DFT results

Calculations on SnAg2BaSe2S2 [C2, No. 5] with r2SCAN+rVV10 yield a rms displacement along one axis at 298 K (Ag) of 0.169 Å, a rms displacement along one axis at 298 K (Ba) of 0.121 Å, a rms displacement along one axis at 298 K (Sn) of 0.108 Å, a rms displacement along one axis at 298 K (Se) of 0.120 Å and a rms displacement along one axis at 298 K (S) of 0.121 Å.
With r2SCAN+U, we obtain for VCrInF6 [P312, No. 149] a rms displacement along one axis at 298 K (In) of 0.173 Å, a rms displacement along one axis at 298 K (Cr) of 0.116 Å, a rms displacement along one axis at 298 K (V) of 0.118 Å and a rms displacement along one axis at 298 K (F) of 0.147 Å.